| Crystal | Space group | Case | lab value | Theory | Remark | Calculated VBM–CBM gap [eV] |
|---|---|---|---|---|---|---|
| InB3N4 | Cm | +1% biaxial strain in the (001) plane | - | GGA-PBEsol | - | 0.85 |
| CaAgZnSi2 | I-4m2 | +1.5% biaxial strain in the (001) plane | - | HSE | - | 0.00 |
| TaCrSiC3 | P3m1 | - | - | HISS | - | 0.00 |
| zinc-blende boron monophosphide | F-43m | +2% uniaxial strain along [110], other dimensions held | unstrained BP (F-43m): band gap = 2.0 eV (298 K) | BLYP | - | 1.41 |
| ZrRh2Ni | P4/mmm | - | - | WC | - | 0.00 |
| InScGaAl2N5 | Cm | - | - | GGA-PBEsol | - | 2.00 |
| Ga2SiTe | I-42d | +2% uniaxial strain along [001] | - | TPSSh | - | 1.32 |
| CsRbKAt3 | C2/m | - | - | HSE | - | 3.89 |
| LiYSTe | P3m1 | - | - | HSE | - | 2.54 |
| HgP2 | Pna21 | +1.5% uniaxial strain along [001], other dimensions held | - | HSE | - | 1.90 |
| Na2GeBr2Cl2 | Cmmm | +1% uniaxial strain along [010] | - | HSE | - | 3.68 |
| Ru3AlNi2 | P3m1 | - | - | WC | - | 0.00 |
| ordered AlP0.6Sb0.4 | R3m | -4.5% biaxial strain in the (10-10) plane | - | HSE | doubtful: the gap is so narrow that the bands may be crossed or inverted | 0.11 |
| LiHfPtIn | F-43m | - | - | GGA-PBEsol | - | 1.11 |
| Rb2Ca2SbBi | P4mm | - | - | WC | - | 1.15 |
| Li3CoO4 | Cmmm | - | - | PBEsol+DMFT | not the ground state | 0.00 |
| MgCdCu4O6 | Pmm2 | - | - | DFT-LDA | doubtful: a missing or small moment may come from starting with too little spin, or none | 0.00 |
| zinc-blende AlAs | F-43m | -1% biaxial strain in the (111) plane | unstrained AlAs (F-43m): band gap = 2.16 eV (approximate) | HSE | - | 2.05 |
| PdNi3Si4 | Amm2 | +2% biaxial strain in the (100) plane, other dimensions held | - | HSE | - | 0.00 |
| Al3As2Sb | P3m1 | +1% biaxial strain in the (0001) plane | - | WC | - | 0.56 |
| SC16 gallium monoarsenide | - | +2.25% biaxial strain in the (111) plane, other dimensions held | unstrained GaAs (phase not stated): band gap = 1.43 eV (E0 gap) | HSE | - | 0.00 |
| Sr2PdPt | R3m | on the lattice of Sr2PdCu | - | r²SCAN | - | 0.00 |
| ordered Sc0.8In0.2N | I4/m | - | - | HSE | - | 1.99 |
| Cs4TlICl4 | I4/m | - | - | HSE | - | 4.39 |